Simulation summary

r2SCAN predicts that the three-layer (111) twin lamella in aluminum antimonide (AlSb) (F-43m, #216) (interface pair recurring every 54 Å) (remark: not checked against measurements) has a computed band-gap shrinkage of 0.021 eV, a valence band maximum relative to that of the perfect crystal of 0.020 eV and a CBM shift relative to the perfect crystal of -0.001 eV.

TASK on r2SCAN geometries predicts that the coherent twin boundary on (111) in InAs (F-43m) (a rotation twin, repeated every 36 Å) (remark: not checked against measurements; a shift away from the gap comes only from the repetition) has a computed band-gap shrinkage of -0.006 eV, a valence band maximum relative to that of the perfect crystal of 0.004 eV and a CBM shift relative to the perfect crystal of 0.010 eV.

HSE06 on r2SCAN geometries predicts that the prismatic stacking fault on (11-20) in BN (P63mc) (with a shift of 1/2[1-101], repeated every 31 Å) (remark: not checked against measurements) has a computed band-gap shrinkage of 0.298 eV, a valence band maximum relative to that of the perfect crystal of 0.038 eV, a CBM shift relative to the perfect crystal of -0.260 eV and a computed bandgap of the fault-free crystal of 6.521 eV.

HSE06 on r2SCAN geometries predicts that the (111) coherent twin boundary in germanium (Ge) (Fd-3m, #227) (2% in-plane biaxial compression, periodic images 36 Å apart) (remark: not checked against measurements; a shift away from the gap comes only from the repetition) has a computed band-gap shrinkage of -0.031 eV, a valence band maximum relative to that of the perfect crystal of 0.020 eV and a CBM shift relative to the perfect crystal of 0.051 eV.

HSE06 on r2SCAN geometries gives the inversion boundary (IDB* model) with (10-10) boundary plane in gallium nitride (GaN) (P6_3mc, #186) (normal strain of −3% across the plane (negative = compressive), σ_⊥ held at the resulting value and its work included, one per 30 Å in a periodic cell) (remark: not checked against measurements; a shift away from the gap comes only from the repetition) a computed band-gap shrinkage of -0.025 eV, a valence band maximum relative to that of the perfect crystal of -0.009 eV and a CBM shift relative to the perfect crystal of 0.016 eV.

HSE06 on r2SCAN geometries predicts that the (111) coherent twin boundary in gallium phosphide (GaP) (F-43m, #216) (rotation twin, in-plane biaxial strain of −2%, repeat distance 35 Å along the normal) (remark: not checked against measurements; a shift away from the gap comes only from the repetition) has a computed band-gap shrinkage of -0.027 eV, a valence band maximum relative to that of the perfect crystal of 0.013 eV and a CBM shift relative to the perfect crystal of 0.040 eV.

HSE06 on r2SCAN geometries gives the extrinsic stacking fault on (111) in BAs (F-43m) (repeated every 53 Å) (remark: a shift away from the gap comes only from the repetition) a computed band-gap shrinkage of 0.005 eV, a valence band maximum relative to that of the perfect crystal of 0.038 eV and a CBM shift relative to the perfect crystal of 0.034 eV.

r2SCAN predicts that the extrinsic stacking fault (ESF) on (111) in beryllium selenide (BeSe) (F-43m, #216) (periodic images 48 Å apart) (remark: not checked against measurements; a shift away from the gap comes only from the repetition) has a computed band-gap shrinkage of -0.027 eV, a valence band maximum relative to that of the perfect crystal of 0.015 eV and a CBM shift relative to the perfect crystal of 0.042 eV.

r2SCAN gives the twin lamella three spacings thick on (111) in ZnTe (F-43m) (both faces together, repeated every 53 Å) (remark: not checked against measurements; a shift away from the gap comes only from the repetition) a computed band-gap shrinkage of -0.001 eV, a valence band maximum relative to that of the perfect crystal of 0.008 eV and a CBM shift relative to the perfect crystal of 0.008 eV.

TASK on r2SCAN geometries gives the (0001) 1SSF(4,2) in silicon carbide (SiC) (P6_3mc, #186) (polytype 6H, Zhdanov indices towards the silicon face, 3% out-of-plane tensile strain, constant-stress enthalpy rather than bare energy, supercell with a fault every 47 Å) (remark: not checked against measurements; a shift away from the gap comes only from the repetition) a computed band-gap shrinkage of 0.174 eV, a valence band maximum relative to that of the perfect crystal of -0.004 eV and a CBM shift relative to the perfect crystal of -0.178 eV.

HSE06 on r2SCAN geometries gives the anti-phase boundary on the (110) plane in zinc selenide (ZnSe) (F-43m, #216) (sheared in-plane away from the ideal structure, repeat length 30 Å) (remark: not checked against measurements) a computed band-gap shrinkage of 1.190 eV, a valence band maximum relative to that of the perfect crystal of 0.840 eV, a CBM shift relative to the perfect crystal of -0.350 eV and a computed bandgap of the fault-free crystal of 2.420 eV.

r2SCAN gives the anti-phase boundary on the (110) plane in zinc sulfide (ZnS) (F-43m, #216) (with in-plane displacement from the ideal configuration, biaxial strain ε_∥ = +2%, fault repeat distance 30 Å) (remark: not checked against measurements) a computed band-gap shrinkage of 1.391 eV, a valence band maximum relative to that of the perfect crystal of 1.105 eV and a CBM shift relative to the perfect crystal of -0.285 eV.

r2SCAN predicts that the anti-phase boundary on the (110) plane in indium phosphide (InP) (F-43m, #216) (after in-plane rigid-body translation from the ideal structure, 3% compressive strain normal to the plane, including work against the constant stress, fault spacing 28 Å) (remark: not checked against measurements; a shift away from the gap comes only from the repetition) has a computed band-gap shrinkage of 0.303 eV, a valence band maximum relative to that of the perfect crystal of 0.321 eV and a CBM shift relative to the perfect crystal of 0.018 eV.

r2SCAN gives the intrinsic stacking fault (ISF) on (111) in gallium antimonide (GaSb) (F-43m, #216) (2% in-plane biaxial compression, periodic images 50 Å apart) (remark: not checked against measurements; a shift away from the gap comes only from the repetition) a computed band-gap shrinkage of 0.012 eV, a valence band maximum relative to that of the perfect crystal of 0.023 eV and a CBM shift relative to the perfect crystal of 0.011 eV.

HSE06 on r2SCAN geometries predicts that the inversion domain boundary of the type IDB* on (10-10) in BeO (P63mc) (under 3% compressive strain along the plane's normal, counting the work against that constant stress, repeated every 30 Å) (remark: not checked against measurements; a shift away from the gap comes only from the repetition) has a computed band-gap shrinkage of -0.001 eV, a valence band maximum relative to that of the perfect crystal of -0.006 eV and a CBM shift relative to the perfect crystal of -0.005 eV.

TASK on r2SCAN geometries predicts that the (11-20) PSF in cadmium sulfide (CdS) (P6_3mc, #186) (displacement vector 1/2[1-101], one fault every 29 Å) (remark: not checked against measurements; a shift away from the gap comes only from the repetition) has a computed band-gap shrinkage of 0.054 eV, a valence band maximum relative to that of the perfect crystal of 0.077 eV and a CBM shift relative to the perfect crystal of 0.024 eV.